Computed values

compound	space group	case	theory	remark	result
ScCp3 adsorbed on Al/Sc-terminated Al3Sc(111) precovered with 6.9 CH3 per nm²	-	surface cell area 2.03 nm²	rev-vdW-DF2	this method missed its lab check on clean surfaces; it binds differently on the clean surface	adsorption energy penalty vs. the clean surface (positive = weaker binding) 0.87 eV
interstitial O near the interface of amorphous Al2O3 on β-Ga2O3(-201)	-	0.7 Å into the β-Ga2O3 from interface 1, bonded to 3 Ga at charge +1, bonded to 3 Ga at charge -2	HSE06	one site in one model; a metastable level; not converged with the cell's size; its depth differs with its charge; this method missed its lab check	(-1/-2) trap energy level above the β-Ga2O3 valence band (ET − EV) 2.76 eV; transition level below conduction band of β-Ga2O3 (-1/-2) 1.44 eV; (-1/-2) charge transition level above the a-Al2O3 VBM 2.07 eV; (-1/-2) charge transition level below the CBM of amorphous Al2O3 3.37 eV
ZrHfO4	P-1, No. 2	point defect Rh_Hf, alloy with an ordered atomic arrangement	HSE06	less sure for a partly filled d or f shell; a charge may not be stable; an unsure finite-size correction; the host's gap may be too narrow	transition level (3−/5−) above Ev 5.19 eV; transition level (3−/5−) below Ec 0.26 eV
clean W(110) + 7.1 F/nm²	-	recoil ejection of WF2 from the surface, outward normal recoil on the WF2 moiety as a whole, bridging ligands shared with neighbours included, surface coordination 10 W-W/3 F-W, W 1.55 Å down from the highest atom, 0.85 nm² surface cell, 0 K, 12.25 eV, one trajectory	r2SCAN molecular dynamics	-	rise in potential energy 16.32 fs into the simulation 1.60 eV; rise in potential energy 33.66 fs into the simulation 3.46 eV; rise in potential energy 54.76 fs into the simulation 5.19 eV; rise in potential energy 79.75 fs into the simulation 6.44 eV; rise in potential energy 108.87 fs into the simulation 7.40 eV; rise in potential energy 141.99 fs into the simulation 8.27 eV